Simulation summary

| formula | case | theory | remark | result |
|---|---|---|---|---|
| methyl-functionalized amorphous SiO₂ (model of SiOCH) with 2.8 Si-CH₃/nm² and 1.4 OH/nm² | reaction Si(OH)(OtBu)3 → C12H27O4Si* + H* (by O-H scission, opening one of the surface's Si-O bonds; Si(OH)(OtBu)3 = tris(tert-butoxy)(hydroxy)silane), 1.45 nm² cell | HSE06-D3(BJ)//r2SCAN+rVV10 | not checked against measurements; one patch of a glass that a learned potential made; the slab may have a lower form | reaction energy (from the separated reactants to the adsorbed products, with the surface annealed) -1.87 eV |
| bare Ru(0001) | O atom (bonded to O, and to Ru of the surface) of intact adsorbed O2, coverage 0.99 per nm² | r2SCAN ΔSCF on r2SCAN+rVV10 geometries | at best metastable, as a reacted form is lower | core-level O 1s binding energy (from the Fermi level, calibrated to one measured line) 530.28 eV |
| aqueous-phase complexation reaction TaO(OH)₃(H₂O)₂ + C₂H₈O₇P₂ ⇌ Ta(C₂H₆O₇P₂)(OH)₃(H₂O) + 2 H₂O | ligand, in any protonation state: 1-hydroxyethane-1,1-diphosphonate | PBE0-D3(BJ)/SMD//B3LYP-D4 with 12 explicit outer waters | not checked against measurements, and ωB97M-V/SMD's mean absolute error on binding constants is 1.8 log units | log10 of the equilibrium constant at 25 °C 10.7 |
| gaseous thionyl chloride (SOCl2) | S atom (bonded to O and 2 Cl), isolated molecule | RPBE ΔSCF on r2SCAN+rVV10 geometries | - | core-level S 2p3/2 binding energy (from the vacuum level, calibrated to one measured line) 174.09 eV; core-level S 2p3/2 binding-energy shift (relative to S bonded to 2 H in gaseous H2S) 3.89 eV |
| the gas-phase dissociative ionization e⁻ + GaCl2(dmp) → GaCl(dmp) + Cl⁺ + 2 e⁻ | dmp: 3-dimethylaminopropyl | PBE0-D3(BJ)//ωB97X-D3(BJ) | not checked against measurements | thermochemical threshold energy at 0 K 17.59 eV |
| (415̄2) twin grain boundary in WC-structured MoP | - | LAK + Landauer transport | the same calculation in r2SCAN missed its lab check on pure metals' clean boundaries | specific resistance 2.90 fΩ m²; mean electron reflection probability 64.1 %; Landauer conductance per area 0.2207 ×10¹⁵ S/m² |
| gaseous MoHBr3 | - | r2SCAN-D4//PBE0-D3(BJ) | - | energy of the broken-symmetry singlet relative to the triplet 37.6 kJ/mol |
| wurtzite Zn0.67Mg0.33O with Y on 12.5% of the cation sites and compensating vacancies on 6.25% of the cation sites | stress-free, one quasi-random Zn23Mg16Y6O48 cell | r2SCAN+rVV10 | - | effective coordination number of Zn 4.0; mean bond length of Zn 1.970 Å; effective coordination number of Mg 4.3; mean bond length of Mg 1.994 Å; effective coordination number of Y 4.4; mean bond length of Y 2.194 Å |